PET-OMAD-S (machine-learned potential) gives Nb3TaAl8 (Cm) a K_0 of 129 GPa.

r2SCAN meta-GGA gives the (110) surface plane of cubic sodium bismuthide (8.1 Å thick) (remark: doubtful: it includes the strain energy of another functional's geometry) a surface energy of 0.44 J m-2.

r2SCAN meta-GGA predicts that the (100) surface plane of ZrTi3O8 (Cmmm, no. 65) (9.7 Å thick) has a valence band maximum below the vacuum level of 7.64 eV.

DFT-LDA predicts that Li3Cd (Fm-3m, no. 225) has a formation enthalpy of -0.19 eV/atom.

DFT (PBE) gives AlIn (P4/mmm, no. 123) a V/N of 22.2 A^3/atom.

DFT-LDA gives SnCN2H5IBr2 (Pm, no. 6) an average distance between I and its 5 nearest neighbours of 2.863 Å and an average distance between Br and its 5 nearest neighbours of 2.962 Å.

DFT-LDA gives a neutral Si monovacancy (next to 4 Co) in Co2NiSi6 (I4/mmm, no. 139) (simulation box of 45 atoms) a DOS within ~0.4 eV of E_F of 0.287 states/eV per atom.

optB88-vdW gives the (110) surface plane of monoclinic yttrium niobate (14.4 Å thick) (remark: doubtful: it includes the strain energy of another functional's geometry) a surface energy of 1.38 J m-2.

DFT (PBE) gives the (010) surface of LiSbSe2 (P21/m) (17.2 Å film) a valence band maximum below the vacuum level of 4.84 eV.

DFT (PBE) gives Cl substituting for C (next to 3 Nb and 3 V) in Nb3VC2N2 (P3m1) (25% Cl) a DOS within ~0.4 eV of E_F of 0.599 states/eV per atom, a near-E_F spin polarization of 11.21 %, a total magnetization of the cell of 1.69 Bohr magnetons and a largest local spin magnetic moment μ_spin of 0.983 Bohr magnetons.

PBE0@PBE predicts that the (010) surface of AgTlSe (Pnma) (9.2 Å film) has a theoretical smallest direct gap of 2.519 eV.

DFT (PBE) predicts that BaNCSCl (P21/m, no. 11) (remark: doubtful: it includes the strain energy of another functional's geometry) has a formation enthalpy of -1.14 eV/atom.

PET-MAD-S 1.6 (machine-learned potential) predicts that Ca3SnTe4 (Pm-3m, no. 221) has a polycrystalline shear wave velocity of 2.339 km/s and a θ_D^el of 242.2 K.

DFT (PBE) predicts that Mg3ZnO4 (Cmmm) has a cell parameter a of 6.035 Å, a lattice parameter b of 8.539 Å and a c of 3.023 Å.

DFT (PBEsol) gives PbSiC2 (R3m, no. 160) a cell parameter a of 3.388 Å, a c of 16.87 Å, a ρ of 7.702 g/cm^3, an average nearest-neighbor distance of 1.969 Å and a min. internuclear distance of 1.837 Å.

DFT (PBEsol) predicts that As substituting for Se in Cd2SSe (R3m) (under +0.5% of biaxial strain in the (0001) plane ({111} on the underlying cubic axes), 14.3% As) has a cell parameter a of 4.233 Å, a c of 20.65 Å, an average of the 4 shortest interatomic distances from the doping site of 2.576 Å and an atomic volume change ΔΩ/Ω_0 of 0.343 %.

vdW-DF-cx predicts that the (100) surface plane of B3NP2 (Imm2, no. 44) (4.5 Å thick) has a work function of 5.66 eV.

DFT (PBE) gives a sheet of tungsten disulfide a valence band maximum below the vacuum level of 5.65 eV.

WC predicts that the (001) surface plane of InGaBi2 (P-4m2, no. 115) (9.6 Å thick) (remark: doubtful) has a DOS within ~0.2 eV of E_F of 0.318 states/eV per atom.

DFT (PBE) predicts that Mn substituting for Zn in Cu5Zn2 (R-3m) (12.5% Mn) has a DOS within ~0.4 eV of E_F of 0.348 states/eV per atom, a near-E_F spin polarization of -12.01 %, a total magnetization of the cell of 3.024 Bohr magnetons and a largest local spin magnetic moment μ_spin of 3.095 Bohr magnetons.

SevenNet-l3i5 (machine-learned potential) gives the (001) surface plane of rutile-type palladium(II) fluoride (6.9 Å thick) a surface energy of 0.47 J m-2.

rev-vdW-DF2 gives a neutral Se monovacancy (site 4 of 4) in SnGe3Se4 (Pm, no. 6) (simulation box of 32 atoms) an average outward breathing displacement of the defect's nearest neighbours of -0.436 Å and a maximum host-atom displacement of 0.486 Å.

vdW-DF2 predicts that the (010) surface of PdSeS (P21/c) (8.5 Å film) has a valence band maximum below the vacuum level of 5.04 eV.

r²SCAN+D3(BJ) gives Se on the Br site in CdSbS2Br (C2/m, no. 12) (25% Se doping) a total magnetization of the cell of 1 Bohr magnetons and a largest local spin magnetic moment μ_spin of 0.513 Bohr magnetons.

DFT (PBEsol) predicts that In on the Si site (site 4 of 4) in MoSi2C3 (P3m1, no. 156) (25% In doping) has a DOS within ~0.4 eV of E_F of 0.352 states/eV per atom.

DFT (PBE) gives the (11-20) surface plane of titanium aluminide (P-6m2, no. 187) (7.1 Å thick) a DOS within ~0.2 eV of E_F of 0.889 states/eV per atom.

r²SCAN+rVV10 predicts that the (100) surface plane of Pb3Si2C (I-4m2, no. 119) (6.2 Å thick) has a surface energy of 0.47 J m-2.

DFT (PBEsol) predicts that the (10-10) surface plane of Cd3Hg3S3TeSe2 (P31m, no. 157) (12.8 Å thick) has a valence band maximum below the vacuum level of 5.53 eV.

DFT-LDA predicts that Al8C3Si2Ge (Cm, no. 8) (remark: doubtful: the cell and its end members may not have kept one structure) has a ΔE_mix vs. Cm Al8C3Si3 and Cm Al8C3Ge3 of -3.293 meV/atom.

DFT (PBEsol) predicts that the (001) surface plane of V2NbTa2C5 (Immm, no. 71) (15.3 Å thick) has a work function of 4.24 eV.

r2SCAN meta-GGA predicts that Ta2CP (P4/mmm, no. 123) (remark: doubtful: it includes the strain energy of another functional's geometry) has a ΔE_mix vs. Fm-3m TaC and Fm-3m TaP of 341.6 meV/atom.

DFT (PBE) gives the (100) surface plane of iridium oxide (P42/mnm, no. 136) (4.5 Å thick) an average nearest-neighbor distance of 1.958 Å, a vertical distance between the film's topmost and bottommost nuclei of 4.092 Å and a min. internuclear distance of 1.957 Å.